Within SOGGA, substitutional As on the Pb site (site 1 of 2) in Pb3O4 in Pbam (substituted fraction x = 1/12) (remark: doubtful) is found to have a total magnetization of the cell of 0.332 μ_B and a largest on-site spin moment of 0.074 μ_B.
A neutral missing O atom in PbVAsO6 in P312 (27-atom supercell) was studied in AM05, where its total magnetization of the cell equals 2 μ_B and its largest on-site spin moment equals 0.744 μ_B.
Within LDA, Ir substituting for Ca in cubic CaSiO3 perovskite in Pm-3m (1 in 7) is found to have a total magnetization of the cell of 3 μ_B and a largest on-site spin moment of 2.227 μ_B.
Substitutional Pd on the Ga site in zinc-blende GaP (substituted fraction x = 1/27) was studied in r²SCAN (remark: doubtful: the moment doesn't fit the electron count, so bands are partly filled on this k-mesh), where its total magnetization of the cell equals 1.25 μ_B and its largest on-site spin moment equals 0.296 μ_B.
Within SCAN+rVV10, Si substituting for As (site 3 of 3) in ScAs3S6 in P21/m (1 in 12) is found to have a total magnetization of the cell of 1 μ_B and a largest on-site spin moment of 0.189 μ_B.
Within HISS, a neutral missing Mo atom in Rb2MoBr5I in I4mm (36-atom supercell) is found to have a total magnetization of the cell of 6 μ_B and a largest on-site spin moment of 1.684 μ_B.
Substitutional Cu on the Mn site in KMnF3 in I4/mcm (substituted fraction x = 1/8) was studied in SCAN+rVV10, where its total magnetization of the cell equals 4 μ_B and its largest on-site spin moment equals 4.562 μ_B.
Cu substituting for Co in TiNbMoCo in F-43m (1 in 8) was studied in LDA (remark: doubtful), where its total magnetization of the cell equals 0.003 μ_B.
Substitutional Fe on the Ge site in Cu2ZnGeTe4 in I-4 (substituted fraction x = 1/4) was studied in GGA-PBEsol (remark: doubtful: the moment doesn't fit the electron count, so bands are partly filled on this k-mesh), where its total magnetization of the cell equals 3.778 μ_B and its largest on-site spin moment equals 3.065 μ_B.
A neutral missing Al atom (site 3 of 3) in GaAl3As4 in R3m (-2% biaxial strain in the (0001) plane (cubic {111}), 32-atom supercell) was studied in GGA-PBEsol (remark: doubtful), where its total magnetization of the cell equals 0.175 μ_B and its largest on-site spin moment equals 0.023 μ_B.
Substitutional Nb on the Hf site in a sheet of HfS2 (substituted fraction x = 1/16) was studied in r²SCAN, where its total magnetization of the cell equals 1 μ_B and its largest on-site spin moment equals 0.565 μ_B.
Substitutional Cl on the O site (site 1 of 5) in CoC14N2H18O5 in Pm (substituted fraction x = 1/5) was studied in r²SCAN, where its total magnetization of the cell equals 2 μ_B and its largest on-site spin moment equals 2.479 μ_B.